crystal	case	functional	remark	result
aqueous equilibrium [HfF4(H2O)2] + F⁻ ⇌ [HfF5(H2O)2]⁻	-	LC-ωPBE-D3(BJ)/SMD//B3LYP-D4 with no outer waters	the same calculation in ωB97M-V/SMD missed its lab check; the method's mean absolute error on like measurements is 8.8 log units	log K for binding at 25 °C 13.4
reaction of [AuCl2(H2O)2]⁺ with Cl⁻ in water to give dissolved [AuCl3(H2O)] and H2O	-	ωB97M-V/SMD//B3LYP-D4 with 12 explicit outer waters	this method missed its lab check; the method's mean absolute error on like measurements is 1.8 log units	log K for binding at 25 °C 3.2; Δ_rG⦵(25 °C) -18.0 kJ/mol
reaction [Zn(H2O)6]²⁺ + CN⁻ ⇌ [Zn(CN)(H2O)5]⁺ + H2O in aqueous solution	ligand, in any protonation state: cyanide	DLPNO-CCSD(T)/CBS//B3LYP-D4 plus ωB97M-V/SMD solvation with no outer waters	the same calculation in ωB97M-V/SMD missed its lab check; the method's mean absolute error on like measurements is 9.5 log units	log K for binding at 25 °C 11.2
binding of F⁻ to [NbF5(H2O)2] in water to give [NbF6]⁻ and 2 H2O	-	ωB97M-V/C-PCM//B3LYP-D4 with no outer waters	the same calculation in ωB97M-V/SMD missed its lab check	log K for binding at 25 °C 28.0
reaction [Ni(H2O)6]²⁺ + C3H3N2⁻ ⇌ [Ni(C3H4N2)(OH)(H2O)4]⁺ + H2O in aqueous solution	ligand, in any protonation state: imidazole	ωB97M-V/SMD//B3LYP-D4 with 12 explicit outer waters	this method missed its lab check; the method's mean absolute error on like measurements is 1.8 log units	log K for binding at 25 °C 12.5; Δ_rG⦵(25 °C) -71.6 kJ/mol
reaction [Al(C2H3O2)(H2O)5]²⁺ + C2H3O2⁻ ⇌ [Al(C2H3O2)2(H2O)4]⁺ + H2O in aqueous solution	ligand, in any protonation state: acetate	ωB97M-V/SMD//B3LYP-D4 with no outer waters	this method missed its lab check; the method's mean absolute error on like measurements is 8.1 log units	log K for binding at 25 °C 10.6; Δ_rG⦵(25 °C) -60.5 kJ/mol
the aqueous equilibrium [Ru(H2O)6]²⁺ + NH3 ⇌ [Ru(NH3)(H2O)5]²⁺ + H2O	-	ωB97M-V/SMD//B3LYP-D4 with 12 explicit outer waters	this method missed its lab check; the method's mean absolute error on like measurements is 1.8 log units; a structure keeps a stray imaginary mode	log K for binding at 25 °C 9.1; Δ_rG⦵(25 °C) -51.8 kJ/mol
anation of [In(H2O)6]³⁺ by NO3⁻ in aqueous medium to yield [In(NO3)(H2O)5]²⁺ and H2O	ligand, in any protonation state: nitrate	ωB97M-V/SMD//B3LYP-D4 with no outer waters	this method missed its lab check; the method's mean absolute error on like measurements is 8.1 log units	log K for binding at 25 °C 2.9; Δ_rG⦵(25 °C) -16.3 kJ/mol
reaction [Co(H2O)6]²⁺ + NH3 ⇌ [Co(NH3)(H2O)5]²⁺ + H2O in aqueous solution	-	ωB97M-V/SMD//B3LYP-D4 with no outer waters	this method missed its lab check; the method's mean absolute error on like measurements is 8.1 log units	log K for binding at 25 °C 4.8; Δ_rG⦵(25 °C) -27.5 kJ/mol
conversion of [Fe(H2O)6]²⁺ to dissolved [Fe(C6H4O2)(H2O)4] in water with uptake of one C6H4O2²⁻ and loss of 2 H2O	ligand, in any protonation state: catecholate	PBE0-D3(BJ)/SMD//B3LYP-D4 with no outer waters	the same calculation in ωB97M-V/SMD missed its lab check; the method's mean absolute error on like measurements is 8.8 log units	log K for binding at 25 °C 24.0
reaction [Pt(H2O)4]²⁺ + C3H4N2 ⇌ [Pt(C3H4N2)(H2O)3]²⁺ + H2O in aqueous solution	ligand, in any protonation state: imidazole	ωB97M-V/C-PCM//B3LYP-D4 with no outer waters	the same calculation in ωB97M-V/SMD missed its lab check	log K for binding at 25 °C 19.1
the aqueous equilibrium [In(C3H4N2)(H2O)5]³⁺ + C3H4N2 ⇌ [In(C3H4N2)2(H2O)4]³⁺ + H2O	ligand, in any protonation state: imidazole	LC-ωPBE-D3(BJ)/SMD//B3LYP-D4 with no outer waters	the same calculation in ωB97M-V/SMD missed its lab check; the method's mean absolute error on like measurements is 8.8 log units	log K for binding at 25 °C 5.8